| formula | space group | case | functional | remark | bulk modulus [GPa] |
|---|---|---|---|---|---|
| monoclinic CAsF5N2OTe2 | P21/c | - | rVV10 | - | 19 |
| Sc$_2$Li$_2$SiS$_6$ | Cc, #9 | - | r²SCAN | - | 32 |
| Sc4CSb2 | I4/mmm | - | r²SCAN | - | 84 |
| Sc2CI2 | P-3m1 | - | rev-vdW-DF2 | - | 42 |
| Ni$_7$Pt$_5$ | Pmmm, #47 | - | MEAM (force field) | - | 223 |
| ReHfS$_2$Se$_2$ | P-3m1, #164 | - | r2SCAN+rVV10 | doubtful | 9 |
| PtCoMnTi | Pmmm, #47 | - | r²SCAN | doubtful: it relaxed to a cell whose proportions differ from the given one's by over 8% | 161 |
| Ga$_2$Se$_2$S | R3m, #160 | - | rev-vdW-DF2 | doubtful: the cells may differ in a second way, such as a distortion that only some of them made, so their differences needn't come from the stated change | 39 |
| CaMg2Ag4 | I4/mmm | - | SevenNet-0 (machine-learned potential) | - | 56 |
| InTi$_2$ScN | P4/mmm, #123 | - | PET-OMat-S (machine-learned potential) | - | 129 |
| Pb2GeO4 | P21/c | - | SevenNet-0 (machine-learned potential) | - | 31 |
| TiGaH6 | R-3m | - | LDA | - | 120 |
| AlAgZr | P-62m, #189 | at the lattice parameters of ZrPtAl | r²SCAN | doubtful: it relaxed to a cell whose proportions differ from the given one's by over 8% | 153 |
| SnZrSe$_2$Te$_2$ | P2/m, #10 | at the lattice parameters of TiSnSe$_2$Te$_2$ | rVV10 | - | 48 |
| Cu$_4$Au$_4$Ge | I4/mmm, #139 | - | r²SCAN | - | 140 |
| AlGa$_6$N$_2$P$_5$ | Cm, #8 | - | PET-OMat-S (machine-learned potential) | - | 89 |
| IrTi$_5$ | Cmmm, #65 | - | PET-OMAD-S (machine-learned potential) | - | 135 |
| BaNi3Si | P4/nmm | - | r²SCAN | - | 92 |
| AlPt$_8$ | I4/mmm, #139 | - | SevenNet-0 (machine-learned potential) | - | 212 |
| CaScCu2Ge2 | P-3m1 | - | MACE-MPA-0 (machine-learned potential) | - | 67 |
| MnV$_2$Ti | Fm-3m, #225 | at the lattice parameters of TiV$_2$Mo | GGA-PBEsol | - | 104 |
| AlAgSiS$_4$ | C2, #5 | - | PET-OMAD-S (machine-learned potential) | - | 41 |
| Zn$_2$SnCaO$_4$ | P2/m, #10 | - | MACE-MPA-0 (machine-learned potential) | - | 114 |
| Cu$_3$In$_2$ | R-3m, #166 | - | PET-OMat-S (machine-learned potential) | - | 73 |